Computed values

Q: What does r²SCAN give for F at the coincidence interface of Ir(111) with N-terminated WC-type TaN(0001) (substituting for Ir 1.1 Å from the interface plane, one solute atom per 1.02 nm², matched at 16:13 surface cells, rotated by 13.9°, TaN strained by 2.7% and 2.7%) (remark: not checked against measurements; an idealized interface, with no sites tried inside the TaN; the solute relaxes over 1 Å off that site)?
A: The segregation energy relative to a substitutional site in bulk Ir (negative = favorable segregation) is -2.74 eV.